Calculated properties

With SevenNet-0 (machine-learned potential), we obtain for a neutral missing O atom in rhombohedral LaAlO₃ (40-atom host supercell, chemical potentials taken from the elemental phases) a defect formation energy of 7.1 eV.